DFT results

- 3R-TaS2 (R3m), started as R3m (form 1): r²SCAN+rVV10 (remark: doubtful: it includes the strain energy of another functional's geometry) energy difference ΔE with respect to the trigonal prismatic 2H phase -0.54 meV/atom